When Zn_Al substitutional defect at the 180° DW on (213̄0) in wz-AlN (IDB* wall with one kink per 2.5 unit cells, moving by kink propagation, q = -1, wall area per defect 82 Å²) is calculated with LDA on r2SCAN+rVV10 geometries (remark: not checked against measurements), the energy barrier for moving the defect-free domain wall over the same wall area is 0.976 eV. When yttrium replacing hafnium paired with a vacancy of oxygen at the 180-degree domain wall on (010) in polar orthorhombic (Pca21) HfO₂ (for a complex in the +1 charge state at (0, 0, 0) and (0.25, -0.25, -0.25) of the nonpolar parent cell, one per 53 Å² of wall, 3-fold oxygen site, tetragonal distortion inverted, polar layers in registry, Pbca-like wall advancing as O moves through the cation plane) is calculated with HSE06 on r2SCAN+rVV10 geometries (remark: not checked against measurements), the energy barrier for moving the defect-free domain wall over the same wall area is 0.930 eV. When Li_Zn substitutional defect at the 180° DW on (101̄0) in wz-ZnO (inversion domain boundary of zigzag IDB* type, charge state -1, wall area per defect 101 Å², wall advancing as a flat plane) is calculated with LDA on r2SCAN+rVV10 geometries (remark: not checked against measurements), the energy barrier for moving the defect-free domain wall over the same wall area is 1.590 eV. We ran PBEsol on r2SCAN+rVV10 geometries on Sc_Al–O_N pair at the 180° (213̄0) domain wall in wurtzite AlN (IDB* structure, kink-kink separation 2.5 cells, kink-mediated wall motion using the existing kinks, charge q = +1, defect at (0.333, 0.667, 0) + (-0.333, 0.333, 0) in nonpolar-parent fractional coordinates, areal density 1/(123 Å²) on the wall) (remark: not checked against measurements) and found that its energy barrier for moving the defect-free domain wall over the same wall area is 1.397 eV. We ran r2SCAN+rVV10 on substitutional nitrogen at the O site in the 180° polarization domain wall lying on (010) in Pca2_1 HfO₂ (3-coordinate O site, defect at (0.25, 0.75, 0.25) of the nonpolar prototype cell, charge state -1, one per 53 Å² of a Pbca-type wall that reverses the tetragonal pattern, keeps polar-layer registry and moves with O crossing the cation plane) (remark: not checked against measurements) and found that its energy barrier for moving the defect-free domain wall over the same wall area is 0.826 eV. We ran PBEsol on r2SCAN+rVV10 geometries on lanthanum replacing hafnium paired with a vacancy of oxygen at the 180-degree domain wall on (100) in polar orthorhombic (Pca21) HfO₂ (with the tetragonal pattern reversed and the polar layers in register, charge +1, defect at (0, 0, 0) and (-0.25, -0.25, -0.25) of the non-polar parent's cell, 3-fold O site, one defect per 51 Å² of wall, wall moving with oxygen crossing the cation plane) (remark: not checked against measurements) and found that its energy barrier for moving the defect-free domain wall over the same wall area is 0.103 eV. We ran LDA on r2SCAN+rVV10 geometries on substitutional hafnium at the Zr site in the 180° polarization domain wall lying on (100) in Pca2_1 Hf₀.₅Zr₀.₅O₂ (wall propagation with O ions staying in their original cation tetrahedra, tetragonal pattern conserved, in-register polar layers, layer-by-layer cation alternation along the c axis, defect in charge state 0 at (0.5, 0, 0.5) of the nonpolar parent phase's cell, 1 defect per 51 Å² of domain wall) (remark: not checked against measurements; depends on the cell's width) and found that its energy barrier for moving the defect-free domain wall over the same wall area is 0.293 eV. When Ta_Ga substitutional defect at the 180° DW on (101̄0) in wz-GaN (inversion domain boundary of zigzag IDB* type, charge state +2, wall area per defect 99 Å², wall advancing as a flat plane) is calculated with r2SCAN on r2SCAN+rVV10 geometries (remark: not checked against measurements), the energy barrier for moving the defect-free domain wall over the same wall area is 3.418 eV.